DFT results

Calculations on Ru2PbSrO6 (Imm2) with LDA yield a net spin moment of 0.26 μB per atom. With LDA, we obtain for AuMn (Pm-3m) (remark: not the ground state) a net spin moment of 1.92 μB per atom.